Compound, Space group, Case, Method, Result
V2Te3 (vanadium telluride), C2/m, "2D slab, 2 monolayers", HSE06+D3(BJ), electronic density of states near the Fermi level (within about 0.2 eV) 0.310 states/eV per atom
Y4SiSe3(100) surface, I4/mmm, thickness t = 8.6 Å, r2SCAN+SOC, vacuum work function 2.82 eV
V4Cr2Mn3 intermetallic, P-3m1, "neutral vacant vanadium site (Va_{V}) (next to 3 Cr, 7 Mn and 4 V), 36-atom supercell, referenced to the pure elements", r2SCAN, formation enthalpy 3.54 eV
NbCo3 intermetallic, Pmmn, "(100) face, thickness t = 8.2 Å", r2SCAN, net magnetization 0.71 μB per atom